Simulation summary

Compound  Symmetry  System  Theory  Remark  Highest optical phonon frequency at Γ [cm-1]
SrFeCoSi2  I-4m2  +0.75% biaxial strain in the (001) plane  GGA-PBEsol  without LO-TO splitting  413